Simulation summary

Q: What does ωB97X-D3(BJ) give for gaseous Te(NEtMe)2⁺ (doublet, cation of: bis(ethylmethylamido)tellurium) (remark: the ion is at best metastable)?
A: The zero-point energy correction is 6.062 eV.

Q: What does ωB97X-D3(BJ) give for gaseous PMe2(OiPr) (name: isopropoxydimethylphosphine)?
A: The zero-point energy correction is 4.772 eV.

Task: estimate the ωB97X-D3(BJ) result for gaseous Hf(OMe)3(OSiMe3)⁺ (doublet, cation of: trimethoxo(trimethylsiloxo)hafnium).
Answer: zero-point energy correction 6.498 eV

Q: What does ωB97X-D3(BJ) give for gaseous Mn(OH)(hfac)⁻ (quintet, anion of: (hexafluoroacetylacetonato)(hydroxo)manganese)?
A: The zero-point energy correction is 2.102 eV.